| compound | symmetry | system | method | remark | result |
|---|---|---|---|---|---|
| BiCoSe | No. 198 | V_Bi defect | r²SCAN with HSE06 band edges | - | (+3/+2) defect level above the top of the valence band 0.22 eV; (+3/+2) defect level below the bottom of the conduction band 0.60 eV |
| Bi5Ir2O12(10-1) slab | No. 12 | terminated by 2 O over Bi | r2SCAN | - | E_surf 0.4 J m-2 |
| ZnO | - | N_O-Na_Zn associate | PBE0 | a level of Na_Zn may be missing | binding energy (N_O× + Na_Zn′ ⇌ (N_O-Na_Zn)′, isolated defects minus complex) 0.37 eV |
| Mo2SeS3 | No. 187 | V_Mo× defect, 1b lattice site, (x, y, z) = (0, 0, 0.5), Mo-rich chemical potential limit | r²SCAN+rVV10 | - | defect formation enthalpy ΔH_f 6.0 eV |
| SrCd2Sb2 | P-3m1 | (10-12) surface, ending in half a plane of Sr over Cd, from the bulk band edges | HSE06 | - | E_vac − E_CBM 2.9 eV |
| BaSrZn3(010) slab | No. 63 | terminated by Ba over Zn | r²SCAN+rVV10 | - | work of cleavage 37.8 meV/Å^2; mean in-plane tensile surface stress 0.5 N/m |
| K4ZnAs2 | No. 166 | As_Zn defect | r²SCAN+rVV10 with HSE06 band edges | - | zero-phonon energy for electron capture at a centre of charge +1 1.05 eV; relaxation energy for electron capture in charge state +1 0.43 eV; mean phonon energy E_ph for capture of an electron by the +1 charge state 22 meV; Huang–Rhys factor S (lower bound, electron capture, q = +1) 19.0; classical NMP barrier (e⁻ capture, initial charge state +1) 0.23 eV; E_em (radiative e⁻ capture, initial charge +1) 0.63 eV |
| AgIn3P2Te2 | P-4m2 | (001) surface, ending in half a plane of Ag over Te, from the bulk band edges | r²SCAN+rVV10 | - | ionization potential 4.8 eV |
| brownmillerite-type Ca2Al2O5 | - | Cl_O defect, Wyckoff position 8c at (0.14, 0.06, 0.48), growth conditions giving the defect its lowest formation energy | r²SCAN with HSE06 band edges | - | defect formation enthalpy with the Fermi energy at midgap 2.34 eV |
| AgInSeS | No. 9 | N_Se defect | r²SCAN+rVV10 with HSE06 band edges | - | no. of unpaired e⁻ (charge 0) 1; no. of unpaired e⁻ (charge -1) 0.00 |
| BAs | - | diffusion of interstitial tin, zinc-blende, net charge 0 | r2SCAN | this method missed its lab check | ΔE_m for three-dimensional migration 2.75 eV |
| YbRh2Si2(103) slab | No. 139 | terminated by Rh over Si | r2SCAN | - | mean in-plane tensile surface stress -0.2 N/m |